Crystal & Symmetry & Theory & Calculated density [g/cm3] & Decomposition energy ΔE$_d$ (compound minus competing phases) [meV per atom] & Crystal binding energy relative to isolated atoms [eV atom⁻¹] \\
\hline
hexagonal CdO$_4$Pb$_3$ & No. 176 & r2SCAN & 7.30 & 61 & 3.80 \\